bare Cu(111) surface relative to amorphous SiO<sub>2</sub> with 4.1 OH nm⁻², initial uptake of bis(1-dimethylamino-2-propoxo)copper with no inhibitor, precursor supplied at 10 Pa by transition-state theory on optB88-vdW//r2SCAN+rVV10 (no better than guessing on published processes) (remark: r2SCAN+rVV10 missed its lab check on sticking probabilities; first steps on ideal surfaces, not a film's selectivity; one patch of a glass that a learned potential made; the slab has a lower form; this approach missed its lab check on selectivity; uptake on Cu(111) may be too high) => log10 of the uptake rate on Cu(111) over that on SiO2 (150 °C) 0.0, log10 of the uptake rate on Cu(111) over that on SiO2 (250 °C) 0.0, log10 of the uptake rate on Cu(111) over that on SiO2 (350 °C) 0.0